thermal AB-cycle ALD of TiN (A = TiI4, B = (CH3)2NNH2) on N/Ti-terminated TiN(100) (doses: 10 Pa for 2 s then 100 Pa for 10 s, with 5 s purges) was studied in a mean-field microkinetic model on rev-vdW-DF2 (worse than guessing on published processes) (remark: this model missed its lab check; the model lacks some of a nitride's states, so a lack of growth may be false; no growth of TiN; that may be false, as this functional puts deposition too far uphill), where its net per-cycle N growth at 100 °C equals 0.00 atoms/nm², its net per-cycle Ti growth at 100 °C equals 0.00 atoms/nm², its net per-cycle N growth at 200 °C equals 0.00 atoms/nm², its net per-cycle Ti growth at 200 °C equals 0.00 atoms/nm², its net per-cycle N growth at 300 °C equals 0.00 atoms/nm² and its net per-cycle Ti growth at 300 °C equals 0.00 atoms/nm².